{"formula": "CsGaSe₃", "sg": "P2₁/c", "xc": "AMSET without the carriers' screening of phonons (r2SCAN's bands fitted to HSE06's, with spin-orbit coupling)", "hole mobility at 900 K (AMSET) [cm²/(V s)]": 0.0, "AMSET power factor S²σ at optimal hole doping at 900 K [μW/(cm K²)]": 0.8, "p-type Seebeck coefficient S (10¹⁹ cm⁻³, 900 K, AMSET) [μV/K]": 515, "p-type zT_max at 900 K for an assumed κ_lat": 0.07, "AMSET hole mobility along the second-best axis at 900 K [cm²/(V s)]": 0.0, "polar optical phonon scattering rate of holes in the pure crystal at 900 K [per ps]": 1340.9}
{"formula": "LaPaS₄", "sg": "R3̄m", "xc": "AMSET without the carriers' screening of phonons (r2SCAN's bands fitted to HSE06's, with spin-orbit coupling)", "hole mobility at 900 K (AMSET) [cm²/(V s)]": 2, "AMSET power factor S²σ at optimal hole doping at 900 K [μW/(cm K²)]": 15.1, "p-type Seebeck coefficient S (10¹⁹ cm⁻³, 900 K, AMSET) [μV/K]": 614, "p-type zT_max at 900 K for an assumed κ_lat": 1.01, "AMSET hole mobility along the second-best axis at 900 K [cm²/(V s)]": 2, "polar optical phonon scattering rate of holes in the pure crystal at 900 K [per ps]": 430.0}
{"formula": "hexagonal CdS", "case": "temperature: 900, bands: hse06, carriers: holes, doping: 19", "xc": "AMSET without the carriers' screening of phonons (r2SCAN's bands fitted to HSE06's, with spin-orbit coupling)", "hole mobility at 900 K (AMSET) [cm²/(V s)]": 4, "AMSET hole mobility along the second-best axis at 900 K [cm²/(V s)]": 4, "fraction of hole scattering due to polar phonons in the pure crystal at 900 K [%]": 94, "polar optical phonon scattering rate of holes in the pure crystal at 900 K [per ps]": 371.5, "AMSET-calculated mobility at 900 K for a hole concentration of 10¹⁹ cm⁻³ [cm²/(V s)]": 3, "hole conductivity σp from AMSET (10¹⁹ holes/cm³, 900 K) [S/cm]": 6}
{"formula": "In₂TeSe₂", "sg": "I4₁md", "xc": "AMSET without the carriers' screening of phonons (r2SCAN's bands fitted to HSE06's, with spin-orbit coupling)", "hole mobility at 900 K (AMSET) [cm²/(V s)]": 2, "AMSET power factor S²σ at optimal hole doping at 900 K [μW/(cm K²)]": 1.6, "p-type Seebeck coefficient S (10¹⁹ cm⁻³, 900 K, AMSET) [μV/K]": 447, "p-type zT_max at 900 K for an assumed κ_lat": 0.14, "AMSET hole mobility along the second-best axis at 900 K [cm²/(V s)]": 2, "polar optical phonon scattering rate of holes in the pure crystal at 900 K [per ps]": 422.5}
{"formula": "YMoB4", "sg": "Pbam", "xc": "AMSET without the carriers' screening of phonons (r2SCAN's bands fitted to HSE06's, with spin-orbit coupling)", "hole mobility at 900 K (AMSET) [cm²/(V s)]": 74, "AMSET power factor S²σ at optimal hole doping at 900 K [μW/(cm K²)]": 80.8, "p-type Seebeck coefficient S (10¹⁹ cm⁻³, 900 K, AMSET) [μV/K]": 176, "p-type zT_max at 900 K for an assumed κ_lat": 2.56, "AMSET hole mobility along the second-best axis at 900 K [cm²/(V s)]": 38, "polar optical phonon scattering rate of holes in the pure crystal at 900 K [per ps]": 28.4}
{"formula": "cubic BaSnO₃", "xc": "AMSET without the carriers' screening of phonons (r2SCAN's bands fitted to HSE06's, with spin-orbit coupling)", "hole mobility at 900 K (AMSET) [cm²/(V s)]": 1, "AMSET power factor S²σ at optimal hole doping at 900 K [μW/(cm K²)]": 6.3, "p-type Seebeck coefficient S (10¹⁹ cm⁻³, 900 K, AMSET) [μV/K]": 649, "p-type zT_max at 900 K for an assumed κ_lat": 0.49, "AMSET hole mobility along the second-best axis at 900 K [cm²/(V s)]": 1, "polar optical phonon scattering rate of holes in the pure crystal at 900 K [per ps]": 1171.4}
{"formula": "LaAgOS", "sg": "P4/nmm", "xc": "AMSET without the carriers' screening of phonons (r2SCAN's bands fitted to HSE06's, with spin-orbit coupling)", "hole mobility at 900 K (AMSET) [cm²/(V s)]": 2, "AMSET power factor S²σ at optimal hole doping at 900 K [μW/(cm K²)]": 4.3, "p-type Seebeck coefficient S (10¹⁹ cm⁻³, 900 K, AMSET) [μV/K]": 500, "p-type zT_max at 900 K for an assumed κ_lat": 0.32, "AMSET hole mobility along the second-best axis at 900 K [cm²/(V s)]": 2, "polar optical phonon scattering rate of holes in the pure crystal at 900 K [per ps]": 710.2}
{"formula": "Sc₃GaO₆", "sg": "R3̄", "xc": "AMSET without the carriers' screening of phonons (r2SCAN's bands fitted to HSE06's, with spin-orbit coupling)", "hole mobility at 900 K (AMSET) [cm²/(V s)]": 0.0, "AMSET power factor S²σ at optimal hole doping at 900 K [μW/(cm K²)]": 2.9, "p-type Seebeck coefficient S (10¹⁹ cm⁻³, 900 K, AMSET) [μV/K]": 625, "p-type zT_max at 900 K for an assumed κ_lat": 0.25, "AMSET hole mobility along the second-best axis at 900 K [cm²/(V s)]": 1, "polar optical phonon scattering rate of holes in the pure crystal at 900 K [per ps]": 548.8}
{"formula": "BaCu₂GeSe₄", "sg": "P3₁21", "xc": "AMSET without the carriers' screening of phonons (r2SCAN's bands fitted to HSE06's, with spin-orbit coupling)", "hole mobility at 900 K (AMSET) [cm²/(V s)]": 7, "AMSET power factor S²σ at optimal hole doping at 900 K [μW/(cm K²)]": 6.1, "p-type Seebeck coefficient S (10¹⁹ cm⁻³, 900 K, AMSET) [μV/K]": 434, "p-type zT_max at 900 K for an assumed κ_lat": 0.45, "AMSET hole mobility along the second-best axis at 900 K [cm²/(V s)]": 9, "polar optical phonon scattering rate of holes in the pure crystal at 900 K [per ps]": 191.6}
{"formula": "Mg₃ZnO₄", "sg": "Pm3̄m", "xc": "AMSET without the carriers' screening of phonons (r2SCAN's bands fitted to HSE06's, with spin-orbit coupling)", "hole mobility at 900 K (AMSET) [cm²/(V s)]": 3, "AMSET power factor S²σ at optimal hole doping at 900 K [μW/(cm K²)]": 8.6, "p-type Seebeck coefficient S (10¹⁹ cm⁻³, 900 K, AMSET) [μV/K]": 536, "p-type zT_max at 900 K for an assumed κ_lat": 0.60, "AMSET hole mobility along the second-best axis at 900 K [cm²/(V s)]": 3, "polar optical phonon scattering rate of holes in the pure crystal at 900 K [per ps]": 596.7}
{"formula": "Hg₂WO₄", "sg": "C2/c", "case": "temperature: 900, carriers: holes, doping: 19", "xc": "AMSET, without screening, in r2SCAN+U with spin-orbit coupling", "hole mobility at 900 K (AMSET) [cm²/(V s)]": 2, "p-type Seebeck coefficient S (10¹⁹ cm⁻³, 900 K, AMSET) [μV/K]": 486, "AMSET power factor S²σ at optimal hole doping at 900 K [μW/(cm K²)]": 3.1}
{"formula": "MgHg3S4", "sg": "I-42m", "case": "temperature: 900, bands: hse06, carriers: holes, doping: 19", "xc": "AMSET without the carriers' screening of phonons (r2SCAN's bands fitted to HSE06's, with spin-orbit coupling)", "hole mobility at 900 K (AMSET) [cm²/(V s)]": 3, "AMSET hole mobility along the second-best axis at 900 K [cm²/(V s)]": 3, "fraction of hole scattering due to polar phonons in the pure crystal at 900 K [%]": 93, "polar optical phonon scattering rate of holes in the pure crystal at 900 K [per ps]": 507.7, "AMSET-calculated mobility at 900 K for a hole concentration of 10¹⁹ cm⁻³ [cm²/(V s)]": 3, "hole conductivity σp from AMSET (10¹⁹ holes/cm³, 900 K) [S/cm]": 5}